Simulation summary

compound	symmetry	system	method	result
L10 FePt	P4/mmm	Sn substituting for Fe, 1 in 16	r2SCAN	lattice parameter a 2.749 Å; unit-cell parameter c 3.745 Å; average bond length at the dopant site (12 nearest neighbors) 2.785 Å; relative variation of the volume per atom 1.764 %
C2V3(010) surface	Cmcm, orthorhombic	film 9.3 angstroms in thickness	r2SCAN+rVV10	D(E) averaged from about 0.2 eV below to about 0.2 eV above EF 0.652 states/eV per atom